First-principles data

HSEsol run on cubic zirconium nitride, Rh atom occupying a Zr lattice site, substituted fraction x = 1/16 finished: density of states within about 0.4 eV of the Fermi energy = 0.240 states/eV per atom